Computed values

crystal & space group & theory & result \\
\hline
NiAgSb6 & C2/m & r2SCAN+rVV10 & nearest neighbours (Ni–Sb) 2.55 Å; nearest neighbours (Ag–Sb) 2.75 Å \\
Cs3NbF7 & Cm, No. 8 & r2SCAN meta-GGA & nearest neighbours (Nb–F) 2.04 Å; nearest neighbours (Cs–F) 2.89 Å \\
RbLaZnTe3 & Cmcm, No. 63 & r2SCAN+rVV10 & nearest neighbours (Zn–Te) 2.64 Å; nearest neighbours (La–Te) 3.20 Å; nearest neighbours (Rb–Te) 3.66 Å \\
Cu3Fe(PO4)4 & Pm, No. 6 & r2SCAN+U & nearest neighbours (P–O) 1.50 Å; nearest neighbours (Cu–O) 1.82 Å; nearest neighbours (Fe–O) 1.93 Å \\
Sc2Pd2Zn & Immm, No. 71 & r2SCAN meta-GGA & nearest neighbours (Pd–Zn) 2.58 Å; nearest neighbours (Sc–Pd) 2.71 Å \\
PtAgAu2 & P4/mmm & r2SCAN meta-GGA & nearest neighbours (Ag–Ag) 2.85 Å; nearest neighbours (Au–Au) 2.85 Å; nearest neighbours (Pt–Pt) 2.85 Å \\
Pu4ZrO10 & R-3m, No. 166 & r2SCAN meta-GGA & nearest neighbours (Zr–O) 2.17 Å; nearest neighbours (Pu–O) 2.31 Å \\
aluminium thiophosphate (AlPS4) & P-1, No. 2 & r2SCAN+rVV10 & nearest neighbours (P–S) 2.01 Å; nearest neighbours (Al–S) 2.39 Å \\